Calculated properties

Ca$_{2}$Au (#64), uniaxial strain ∥ [100]: -0.5% / rMS-RPBEl / N(E) within ~0.2 eV of E$_{F}$ 0.762 states/eV per atom
BaRhCu2 (R3m) / GGA-PBEsol / N(E) within ~0.2 eV of E$_{F}$ 0.495 states/eV per atom / average Fermi velocity 5.109 10⁵ m/s / polycrystalline shear modulus in the Voigt-Reuss-Hill approximation 25.08 GPa / polycrystalline Young's modulus (Hill) 67.07 GPa / single-crystal elastic constant C11 160.5 GPa / single-crystal elastic constant C12 62.23 GPa
MoCo$_{5}$ (#189) / WC / N(E) within ~0.2 eV of E$_{F}$ 1.144 states/eV per atom / spin polarization P close to the Fermi level -17.70 % / largest on-site spin moment 0.982 Bohr magnetons
Ti$_{5}$W$_{4}$ (#164), same cell size and shape as V$_{5}$W$_{4}$ / HSE / N(E) within ~0.2 eV of E$_{F}$ 0.899 states/eV per atom
ZrMoN (#129), uniaxial strain ∥ [110]: +1%, transverse dimensions constant / r²SCAN / N(E) within ~0.2 eV of E$_{F}$ 0.400 states/eV per atom / orientationally averaged unscreened plasma frequency 4.981 eV / orientation-averaged ρλ product 12.57 10⁻¹⁶ Ω m² / E$_{strain}$ 1.899 meV per atom / applied uniaxial stress (σ > 0 for tension) 4.621 GPa
In$_{2}$AlSb$_{3}$ (#8) / optPBE-vdW / N(E) within ~0.2 eV of E$_{F}$ 0.441 states/eV per atom
TiIrZnCu (#216) / vdW-DF2 / N(E) within ~0.2 eV of E$_{F}$ 1.001 states/eV per atom / average Fermi velocity 3.114 10⁵ m/s
Zr4GaO2S (P-6m2) / GGA-PBEsol / N(E) within ~0.2 eV of E$_{F}$ 0.587 states/eV per atom / polycrystalline shear modulus in the Voigt-Reuss-Hill approximation 80.76 GPa / polycrystalline Young's modulus (Hill) 208.6 GPa / single-crystal elastic constant C11 248.8 GPa / single-crystal elastic constant C12 104.5 GPa / single-crystal elastic constant C13 136.5 GPa
Hf4PtPd (P4/mmm) / LAK / N(E) within ~0.2 eV of E$_{F}$ 0.586 states/eV per atom
Nb$_{3}$Ni$_{2}$ (#139) / optB88-vdW / N(E) within ~0.2 eV of E$_{F}$ 0.985 states/eV per atom
Ge$_{2}$SSe$_{2}$Te (#156) / LDA (VWN) / N(E) within ~0.2 eV of E$_{F}$ 0.428 states/eV per atom
Cr2O (P-3m1) / r2SCAN+SOC (remark: not the ground state; doubtful) / N(E) within ~0.2 eV of E$_{F}$ 1.253 states/eV per atom
BaNi$_{3}$ (#166), uniaxial strain ∥ [0001]: +2% / LDA / N(E) within ~0.2 eV of E$_{F}$ 0.880 states/eV per atom / average Fermi velocity 2.852 10⁵ m/s / E$_{strain}$ 2.621 meV per atom / applied uniaxial stress (σ > 0 for tension) 2.595 GPa
V$_{2}$Ru$_{3}$Zn (#123), uniaxial strain ∥ [001]: -0.8% / r²SCAN / N(E) within ~0.2 eV of E$_{F}$ 0.628 states/eV per atom / E$_{strain}$ 0.728 meV per atom / applied uniaxial stress (σ > 0 for tension) -2.141 GPa
VIr$_{2}$Zn (#123), under an applied pressure of 8 GPa / GGA-PBEsol / N(E) within ~0.2 eV of E$_{F}$ 0.726 states/eV per atom / average Fermi velocity 5.198 10⁵ m/s
Zr2NiPb (P21/m) / r2SCAN+rVV10 / N(E) within ~0.2 eV of E$_{F}$ 0.879 states/eV per atom
CrB-type ScSi / GGA-PBEsol / N(E) within ~0.2 eV of E$_{F}$ 0.521 states/eV per atom / average Fermi velocity 4.299 10⁵ m/s
Rh$_{2}$In$_{2}$Sn (#164), (0001) plane strained biaxially by -1.5% / HSE / N(E) within ~0.2 eV of E$_{F}$ 0.322 states/eV per atom / E$_{strain}$ 6.780 meV per atom / average of the two in-plane principal stresses (tension taken as positive) -3.834 GPa
Ta$_{5}$Rh (#123), (001) plane strained biaxially by +1% / HSE12 / N(E) within ~0.2 eV of E$_{F}$ 0.596 states/eV per atom / E$_{strain}$ 3.346 meV per atom / average of the two in-plane principal stresses (tension taken as positive) 3.149 GPa
PbSi$_{3}$ (#12), same cell size and shape as GeSi$_{3}$ / r²SCAN / N(E) within ~0.2 eV of E$_{F}$ 0.121 states/eV per atom
ZrNiCuAl (#216), (001) plane strained biaxially by -0.75% / LDA / N(E) within ~0.2 eV of E$_{F}$ 0.450 states/eV per atom / average Fermi velocity 3.772 10⁵ m/s
body-centered cubic Mo, uniaxial strain ∥ [001]: +3%, transverse dimensions constant / HSE / N(E) within ~0.2 eV of E$_{F}$ 0.452 states/eV per atom / average Fermi velocity 9.386 10⁵ m/s
FeB-type HfSi / r²SCAN / N(E) within ~0.2 eV of E$_{F}$ 0.205 states/eV per atom / polycrystalline shear modulus in the Voigt-Reuss-Hill approximation 103.1 GPa / polycrystalline Young's modulus (Hill) 255.3 GPa / Poisson's ratio ν$_{H}$ in the Hill approximation 0.238 / longitudinal sound speed in the polycrystalline material 5.434 km s⁻¹ / aggregate shear-wave velocity V$_{S}$ 3.186 km s⁻¹
V5Ni (Cmmm) / LDA / N(E) within ~0.2 eV of E$_{F}$ 1.167 states/eV per atom
B19 WIr, (010) plane strained biaxially by -2.25% / HSE / N(E) within ~0.2 eV of E$_{F}$ 0.442 states/eV per atom / average Fermi velocity 6.704 10⁵ m/s / E$_{strain}$ 39.49 meV per atom / average of the two in-plane principal stresses (tension taken as positive) -19.60 GPa
Rh$_{4}$GaAlSn$_{2}$ (#47) / WC / N(E) within ~0.2 eV of E$_{F}$ 0.358 states/eV per atom
SrYPb$_{4}$ (#119) / GGA-PBEsol / N(E) within ~0.2 eV of E$_{F}$ 0.621 states/eV per atom
CaLa2Zn (P4/mmm), +1.6% biaxial strain in the (100) plane, other dimensions held / GGA-PBEsol / N(E) within ~0.2 eV of E$_{F}$ 1.183 states/eV per atom / average Fermi velocity 2.391 10⁵ m/s / E$_{strain}$ 3.173 meV per atom / average of the two in-plane principal stresses (tension taken as positive) 0.904 GPa
AlBiS$_{2}$ (#13) / SCAN / N(E) within ~0.2 eV of E$_{F}$ 0.108 states/eV per atom
HfZr4 (I4/m) / LDA / N(E) within ~0.2 eV of E$_{F}$ 1.386 states/eV per atom
NiZnTe (#216) / MGGAC / N(E) within ~0.2 eV of E$_{F}$ 0.236 states/eV per atom / average Fermi velocity 4.512 10⁵ m/s
TaNbV$_{4}$ (#216) / GGA-PBEsol (remark: doubtful: the average over energy may be far from the value at the Fermi level itself, and can even change the other way) / N(E) within ~0.2 eV of E$_{F}$ 1.509 states/eV per atom